Calculated properties

We ran HSE06+D3(BJ) on Cd₄HgS₅ (space group Imm2, #44) (ε_biax = +3% in the (001) plane) and found that its theoretical electronic band gap is 1.61 eV. When Sc₅AlN₆ (space group P31m, #157) is calculated with PET-OMat-S (machine-learned potential), the modulus of rigidity (Hill average) is 72.42 GPa, the aggregate Young's modulus Y (VRH) is 188.5 GPa, the elastic stiffness coefficient c11 is 236.3 GPa, the elastic stiffness coefficient c12 is 160.1 GPa, the elastic stiffness coefficient c13 is 95.91 GPa and the elastic stiffness coefficient c33 is 253.4 GPa. We ran HSE on In₃Al₃PAs₅ (space group P3m1, #156) and found that its theoretical smallest direct gap is 1.479 eV. We ran GGA-PBE on K₃Cl₂Br (space group P3̄m1, #164) (ε_biax = -1% in the (0001) plane) and found that its lowest optical phonon frequency at Γ (imaginary shown as negative) is 72.60 1/cm.